Computed values

vdW-DF3-opt1 run on CsRbTeF6 [No. 143], -0.5% biaxial strain parallel to (0001) (remark: doubtful: it relaxed to a cell whose proportions differ from the given one's by over 8%) finished: elastic strain energy = 0.021 meV atom⁻¹, mean in-plane stress σ∥ (positive = tensile) = -0.074 GPa
r²SCAN+SOC run on MgYZn2In [I-4m2] finished: calculated energy band gap = 0.00 eV
LDA run on BaSrSi [F-43m] finished: polycrystalline shear modulus in the Voigt-Reuss-Hill approximation = 13.04 GPa, VRH Young's modulus = 33.78 GPa, elastic tensor component C11 = 53.87 GPa, elastic tensor component C12 = 14.19 GPa, elastic tensor component C44 = 9.79 GPa, Poisson's ratio (Hill) = 0.295
AM05 run on Rb3Na2I5 [No. 71] finished: formation energy from the elements = -1.58 eV per atom